When AgAlPt3O8 (R3m) (-1% biaxial strain in the (0001) plane) is calculated with DFT (PBEsol), the cell volume per atom is 11.6 Å^3/atom.